Calculated properties

r2SCAN+rVV10 predicts that an unsupported 8-cation-layer (011) slab cleaved from ferroelectric o-Hf0.5Zr0.5O2 (Pca21) (polar axis c, Hf and Zr in alternate planes, in-plane lattice relaxed, with areas as cut, with 1 × (OH⁻ added on the positive face and H⁺ added on the negative face) per 37 Å² cell) (remark: not checked against measurements; sensitive to the arrangement of H) has a vacuum level at the polarization's positive face minus that at its negative face of 1.00 eV.

HSE06 on r2SCAN+rVV10 geometries gives an unsupported 7-cation-layer (101) slab cleaved from ferroelectric o-HfO2 (Pca21) (polar axis ∥ c, adsorbate-free) (remark: not checked against measurements; it may have no barrier to the lower form; only metastable) a vacuum level at the polarization's positive face minus that at its negative face of -2.43 eV.

HSE06 on r2SCAN+rVV10 geometries predicts that an unsupported 2-cation-layer (001) slab cleaved from ferroelectric o-ZrO2 (Pca21) (polar axis: c, cell area: 27 Å², H2O uptake: 2 per face per cell, face labels: as-cut polarization) (remark: not checked against measurements; the film left that phase as it relaxed, and what it became depends on the search; sensitive to the arrangement of H) has a vacuum level at the polarization's positive face minus that at its negative face of 0.00 eV.